DFT results

amorphous InGaZnO4, O atom (bonded to 2 Ga and 2 Zn; 3.13 Å from the defect) at interstitial H (charge +1; as a hydroxyl; nearest metals In at 2.5 Å, Ga at 2.5 Å, Zn at 2.5 Å, In at 2.5 Å and In at 3.0 Å) / DFT (r2SCAN) (remark: such values missed their lab check; a learned potential made the glass) / ¹⁷O C_Q 2.14 MHz / η$_{Q}$ 0.40